According to r2SCAN meta-GGA, the (001) surface of Nb4ZnSi (space group P4/mcc) has a work function Φ of 4.47 eV. According to r2SCAN meta-GGA, the (10-12) surface of Hf2SnC MAX phase (space group P63/mmc) has a work function Φ of 3.67 eV. At the r2SCAN+rVV10 level, CaO4Ti2 (110) (space group Cmcm) shows a work function Φ of 2.14 eV. According to r2SCAN meta-GGA, the (211) surface of YPd3S4 (space group Pm-3n) has a work function Φ of 5.01 eV.